Simulation summary

Q: What does transition-state theory on rev-vdW-DF2//r2SCAN+rVV10 (no better than guessing on published processes) give for the initial uptake of bis(cyclopentadienyl)dimethylhafnium after the inhibitor (dimethylamino)trimethylsilane (100 Pa; a layer with a one-molecule gap in each cell wherever it stays) on bare Cu(111) versus amorphous SiO2 with 4.1 OH per nm² (precursor at 10 Pa) (remark: this method missed its lab check on sticking probabilities; first steps on ideal surfaces, not a film's selectivity; one patch of a glass that a learned potential made; the limits are for a further step that takes 1 s or no time; the slab has a lower form; this approach missed its lab check on selectivity; uptake on Cu(111) may be too high; uptake on SiO2 is rough)?
A: The lower bound on the base-10 logarithm of the uptake rate on Cu(111) relative to SiO2 at 150 °C is -1.4, the lower bound on the base-10 logarithm of the uptake rate on Cu(111) relative to SiO2 at 250 °C is -1.3, the upper bound of log_10(r_Cu(111)/r_SiO2), r = uptake rate, at 150 °C is 4.2 and the upper bound of log_10(r_Cu(111)/r_SiO2), r = uptake rate, at 250 °C is 3.5.